First-principles data

r2SCAN+U gives Ni3(AsO4)2 (Cmce) a degree of cancellation of the positive thermal expansivity contribution by negative-γ phonon modes at room temperature (Hubbard-corrected r2SCAN) of 0.00 % and a fully quasiharmonic direction-averaged coefficient of linear thermal expansion at room temperature (r²SCAN+U) of 7.5 ppm/°C.

r2SCAN+U gives jacobsite (MnFe2O4) a degree of cancellation of the positive thermal expansivity contribution by negative-γ phonon modes at room temperature (Hubbard-corrected r2SCAN) of 6 %, a fully quasiharmonic direction-averaged coefficient of linear thermal expansion at room temperature (r²SCAN+U) of 6.5 ppm/°C, a largest principal coefficient of thermal expansion α_max at room temperature from r2SCAN+U of 6.4 ppm/°C, a lowest linear thermal expansivity αL in any direction at room temperature computed with r2SCAN+U of 6.4 ppm/°C and a r2SCAN+U linear CTE along the least expanding axis at room temperature of 6.4 ppm/°C. Measurements on it find a linear thermal expansion coefficient of 12.5 10⁻⁶/K (298 to 1073 K).

r2SCAN+U predicts that antifluorite Na2O has a degree of cancellation of the positive thermal expansivity contribution by negative-γ phonon modes at room temperature (Hubbard-corrected r2SCAN) of 0.00 %, a fully quasiharmonic direction-averaged coefficient of linear thermal expansion at room temperature (r²SCAN+U) of 29.6 ppm/°C and an Eα² at room temperature (Young's modulus E, mean linear CTE α from r2SCAN+U) of 57.8 J/(m³ K²).

r2SCAN+U gives the copper nickel oxide CuNi3O4 (#65) a degree of cancellation of the positive thermal expansivity contribution by negative-γ phonon modes at room temperature (Hubbard-corrected r2SCAN) of 0.00 %, a fully quasiharmonic direction-averaged coefficient of linear thermal expansion at room temperature (r²SCAN+U) of 10.8 ppm/°C and an Eα² at room temperature (Young's modulus E, mean linear CTE α from r2SCAN+U) of 25.2 J/(m³ K²).